Simulation summary

| Formula | Method | Hirshfeld partial charge on Pt in the reaction product [e] |
|---|---|---|
| the gas-phase oxidative addition Pt(CH3)2(CO)2 + N2H4 → Pt(CH3)2(NH2)2(CO)2 | ωB97X-D3(BJ) | 0.54 |